Calculated properties

Compound	Space group	Theory	Remark	Magnetic moment [μB/atom]
ZnGa2Al2As4S	R3m	DFT-HSE06	-	0.00
Sr5GeAs2	Pnma	DFT-r2SCAN	-	0.00
Co2SiPN4	I-4	DFT-r2SCAN	the magnetic order is undecided	0.00
ZnF2	Pbcn	r2SCAN+rVV10	-	0.00
ZnHfO3	Pca2_1	DFT-r2SCAN	-	0.00
Fe2P3O10Cl	Pmn2_1	DFT-r2SCAN	-	0.00
ThPaZr2Sb2	I4mm	DFT-r2SCAN	-	0.00
YNiNbO5	Pc	r2SCAN+U	-	0.00
Mg5Au4Al11	C2/m	DFT-r2SCAN	-	0.00
W2CuSn	P4/nmm	DFT-r2SCAN	-	0.00
CrMoO3	R-3	DFT-HSE06	-	0.00
HgSe2S4	C2	DFT-r2SCAN	-	0.00
ZnPdV2O6	Cm	r2SCAN+U	the magnetic order is undecided	0.03
MgAu2S2	C222	r2SCAN+rVV10	-	0.00
SrCuTiS3	Cmcm	DFT-r2SCAN	the magnetic order is undecided	0.00
V2OCl4	P2	r2SCAN+U+rVV10	-	0.00
La3TiO6	Cmc2_1	DFT-HSE06	-	0.10
Ru3O8	R3	DFT-r2SCAN	the magnetic order is undecided	0.00
Ti2Zn3Sn	Cmcm	DFT-r2SCAN	-	0.00
Ru2AgGe	P63/mmc	DFT-r2SCAN	the magnetic order is undecided	0.16
Y3Sc(OH)12	Pm	vdW-DF3-opt2	-	0.00
SrMnO2	Pna2_1	DFT-r2SCAN	-	0.00
LaSbTe3	P4/nmm	r2SCAN+rVV10	-	0.00
Bi2ZnTiO6	Cm	r2SCAN+D4	-	0.00